- GaAl7N8 (Cm), calcium incorporated on the aluminum sublattice, an ordered alloy, on the 2a site with 4 N neighbours at a mean 1.90 Å: DD-RSH-CAM shortest Ca–N bond length, q = -1 2.19 Å, Δr(Ca) from the lattice site, q = -1 0.04 Å